Computed values

oxygen interstitial defect in amorphous In-Ga-Zn oxide of metal composition In:Ga:Zn = 3:2:1 (at a site where it rests at charge 0 as a peroxide ion, with O bonded to Ga at 1.89 Å, Ga at 2.06 Å, and O bonded to Ga at 2.08 Å, In at 2.15 Å, In at 2.34 Å) was studied in DD-PBE0 (remark: a learned potential made the glass; not checked against measurements, and a related check on crystals missed; a single hole may be bound too weakly; one site in one model), where its (0/−) defect level below the bottom of the conduction band equals 0.79 eV, its (−/2−) defect level below the bottom of the conduction band equals 1.26 eV, its (0/−) defect level above the top of the valence band equals 2.60 eV and its (−/2−) defect level above the top of the valence band equals 2.14 eV. the abstraction reaction SiBr4 + CH3 → SiBr3 + CH3Br in the gas phase was studied in transition-state theory with Eckart tunneling on PBE0-D3(BJ)//ωB97X-D3(BJ), where its base-10 logarithm of the limiting high-pressure rate constant k∞ in cm³ molecule⁻¹ s⁻¹ at 100 °C equals -21.9, its base-10 logarithm of the limiting high-pressure rate constant k∞ in cm³ molecule⁻¹ s⁻¹ at 200 °C equals -20.0, its base-10 logarithm of the limiting high-pressure rate constant k∞ in cm³ molecule⁻¹ s⁻¹ at 300 °C equals -18.7 and its base-10 logarithm of the limiting high-pressure rate constant k∞ in cm³ molecule⁻¹ s⁻¹ at 400 °C equals -17.8. Within RPBE//rev-vdW-DF2, MoF* on Mo(321) (remark: the same calculation in rev-vdW-DF2 missed its lab check) is found to have an E_f [reference phases: Mo(s), HF(g), H2(g)] of -1.08 eV. the gas-phase reaction BiMe2(CF3) → BiMe2 + CF3 was studied in a collision-limit estimate on CCSD(T)//PBE0-D3(BJ) (remark: not checked against measurements), where its log10 of the upper-bound first-order rate constant (s⁻¹) in the high-pressure limit at 200 °C equals -6.1, its log10 of the upper-bound first-order rate constant (s⁻¹) in the high-pressure limit at 300 °C equals -1.8 and its log10 of the upper-bound first-order rate constant (s⁻¹) in the high-pressure limit at 400 °C equals 1.2. The reaction GaCl(g) → GaCl* (adsorption of a growth species) on clean (10-10)-oriented GaN surface (in-plane supercell area 1.32 nm²) was studied in r²SCAN+rVV10 (remark: not checked against measurements), where its energy of adsorption (negative when energetically favourable) equals -2.12 eV. Within rev-vdW-DF2, HCOO on W(110) (slab cell with a surface area of 1.14 nm²) (remark: a forced packing, past saturation) is found to have a ΔEf per adsorbate at θ = 9.7 nm⁻² (ref. H2O(g), CH4(g), H2(g)) of 0.58 eV, a ΔEf per adsorbate at θ = 10.5 nm⁻² (ref. H2O(g), CH4(g), H2(g)) of 0.84 eV and a ΔEf per adsorbate at θ = 11.4 nm⁻² (ref. H2O(g), CH4(g), H2(g)) of 1.17 eV. WAlB (space group Cmcm) ((010) top surface, current in that plane and perpendicular to [001], single crystal with fully diffuse surfaces) was studied in r²SCAN + a Boltzmann size-effect model (remark: not checked against measurements; its bulk resistivity comes from a calculation that missed its lab check), where its resistivity of a 5 nm wide square wire at 295 K equals 31.8 micro-ohm cm, its resistivity of a 10 nm wide square wire at 295 K equals 21.9 micro-ohm cm and its resistivity of a 20 nm wide square wire at 295 K equals 16.7 micro-ohm cm. Ni at a substitutional site (NiTi) in hexagonal close-packed titanium was studied in DFT-r2SCAN (remark: the same calculation in PBEsol missed its lab check), where its P_min, lowest principal value of the elastic dipole tensor Pij (P > 0 for expansion) equals -7.1 eV, its median of the three elastic dipole tensor eigenvalues (positive when the crystal tends to expand) equals -6.0 eV and its maximum eigenvalue of the elastic dipole tensor Pij (positive = expansive) equals -6.0 eV. Within DFT-r2SCAN, boundary diffusion of B in fcc Rh along the Σ11 (113)[1-10] symmetric tilt boundary (remark: this method missed its lab check) is found to have an energy barrier for interstitial boron migration parallel to [1-10] of 1.92 eV and an energy barrier for interstitial boron migration parallel to [33-2] of 2.26 eV. A Zn atom (neighbours O at 1.92, 1.92 and 1.97 Å; H at 1.80 and 1.92 Å; nearest metal Zn at 2.94 Å; 1.8 Å from the defect) at an O vacancy holding two H (charge +1; as two H on metals; the missing O was bonded to 1 In, 1 Ga and 2 Zn; nearest metals Ga at 1.7 Å, Zn at 1.9 Å, Zn at 2.3 Å, In at 2.8 Å and Zn at 3.5 Å) in amorphous InGaZnO_x (In/Ga/Zn molar ratio 1/3/2) was studied in LAK on r²SCAN geometries (remark: a learned potential made the glass; this form is never the stable one in HSE06), where its local s spin magnetization inside the PAW sphere equals -0.004 electrons, its np↑ − np↓ within the atomic PAW sphere equals 0.011 electrons and its spin-up minus spin-down d occupation in the atom's PAW sphere equals 0.049 electrons. A surface Ru atom (bonded to 2 H and 9 Ru, and to O of the adsorbate; level with the adsorbate-free surface's top heavy atom) beside reacted AlMe2(OiPr) (split into C4H10AlO (on Ru) and CH4 (with H from the slab, with no bond to the surface)) on ruthenium (0001) bearing a complete H adlayer in the fcc positions (θ = 0.99 nm⁻²) was studied in r²SCAN ΔSCF on r²SCAN+rVV10 geometries (remark: its lab check passed, but had no case like this; other products may be lower), where its Ru 3d5/2 core-electron binding energy (CEBE) from EF on a scale anchored to one measured line equals 279.97 eV, its ΔBE(Ru 3d5/2) vs. the substrate peak equals -0.02 eV, its initial-state component of the Ru 3d5/2 binding energy shift with respect to the substrate line equals 0.07 eV and its screening component of the substrate-referenced ruthenium 3d5/2 binding-energy shift equals -0.09 eV. vacancy-compensated Al-doped Hf0.5Zr0.5O2 in the antipolar Pbca structure, 6.25% Al on cation sites, 1.56% V_O on O sites (fully relaxed Hf15Zr15Al2O63 supercell, one special quasi-random structure) was studied in HSE06 on r²SCAN+rVV10 geometries (remark: not checked against measurements), where its highest occupied electronic level measured from that of the polar Pca2_1 structure, with energies lined up at the anions equals 0.02 eV and its conduction-band-minimum shift from the polar Pca21 phase's value, anion-aligned equals 0.17 eV. a pair of neutral V and Re atoms in vacuum (lowest electronic state found, relative to the separated-atom limit) was studied in scalar-relativistic PBE0 (remark: not checked against measurements), where its interaction energy at a separation of 0.3 Å equals 9596.6 eV, its interaction energy at a separation of 0.35 Å equals 6399.8 eV, its interaction energy at a separation of 0.4 Å equals 4359.8 eV, its interaction energy at a separation of 0.45 Å equals 3041.1 eV, its interaction energy at a separation of 0.5 Å equals 2178.2 eV and its interaction energy at a separation of 0.6 Å equals 1185.1 eV. Within r²SCAN+rVV10, the reaction Hf(NMe2)4 → HfC8H24N4(H)* (in which the surface's O-H bond parts, with what it took from the surface in brackets; Hf(NMe2)4 = tetrakis(dimethylamido)hafnium) at a full inhibitor layer of chlorotrimethylsilane (bound by SiMe3Cl + H* → SiC3H9* + HCl; 2.5 per nm²), less one molecule per cell, on a-HfO2 slab with 6.7 surface OH per nm² (in-plane cell area 1.19 nm²) (remark: not checked against measurements; a product has no bond to the surface, and might desorb; one patch of a glass that a learned potential made) is found to have a ΔE, separated reactants → adsorbed products of -1.05 eV. Within RPBE//rev-vdW-DF2, the reaction CCCC* → CCC* + C* on Al-terminated γ-TiAl(110) (remark: the surface itself rearranges) is found to have an Ea from the adsorbed reactant of 1.01 eV. The reaction P-O + NH3 → P-NH2 + H-O of one molecule with one P-O bond in P-doped amorphous SiO2 (PSG) with eight Si atoms for every P atom (simulation cell Si32P4O74) (single site picked for low TS energy, d(P–O) = 1.58 Å, attacked P coordination 4 O, leaving O coordination 2 P, ∠P–O–P = 132°, results for the product) was studied in r²SCAN+rVV10 (remark: the glass is a bond-switching model), where its Bader charge on the attacked P atom equals 3.70 e, its leaving O Bader charge equals -1.45 e, its Bader charge q of the N from the incoming molecule equals -1.65 e and its Bader effective charge of the H atom that undergoes transfer equals 0.69 e.